According to DFT (r2SCAN), Hg2PbSSe2 (P-3m1, No. 164) has a density of states within about 0.2 eV of the Fermi level of 0.137 states/eV per atom.